Calculated properties

Nb2Rh2BiSb (space group P-4m2) by AM05 (remark: doubtful) => enthalpy of mixing ΔH_mix from the F-43m end members NbRhSb and NbRhBi -2.094 meV/atom